Simulation summary

inward diffusion of C at the Si/Ti-terminated C54-TiSi2(131) surface (axes a < b < c, 1.4 C atoms/nm², from its most stable site up to 2.15 Å deep to that 2.15 to 4.3 Å deep) was studied in RPBE on rescaled rev-vdW-DF2 geometries (remark: not checked against measurements; a host atom moved far off its site), where its overall activation energy (no ZPE) equals 1.37 eV. Within CCSD(T)//ωB97X-D3(BJ), the gas-phase dissociative electron attachment e⁻ + MoCl3(OEt) → MoCl3 + OEt⁻ (remark: not checked against measurements) is found to have a minimum energy thermochemically required for the reaction at 0 K of 1.73 eV. Within LC-ωPBE-D3(BJ)/SMD//B3LYP-D4, the Zr-O cleavage reaction in the wet etch of Zr silicate by aqueous OH⁻ (model cluster Zr(OSiH<sub>3</sub>)<sub>2</sub>(OH)-OSiH<sub>3</sub>) (3 further explicit waters, etchant at 1 mol/L, hydrolysis) (remark: this method missed its lab check; the vibrations don't confirm a saddle; the metal has fewer neighbors than in many solids, so may react far more easily than its film; the metal may hold too few waters; ωB97M-V's barriers on metals are below measured ones; forms with a further bridge, which can be much lower, were left out) is found to have a ΔG‡ at 25 °C (maximum rise in G from the reactants or any prior minimum) of 50.7 kJ mol⁻¹ and a base-10 logarithm of the per-bond Eyring rate in s⁻¹ at 25 °C and an etchant concentration of 1 mol L⁻¹ of 3.9. Within r2SCAN+rVV10, GaMe3 adsorbed on amorphous Si3N4 with 4.3 F and 4.3 NH per nm² (coverage 0.86 per nm², intact) (remark: not checked against measurements; one small patch, and a learned potential made the glass; the surface is metastable, as it has a lower form) is found to have an adsorbate binding energy E<sub>b</sub> (more negative = stronger binding) of -0.78 eV.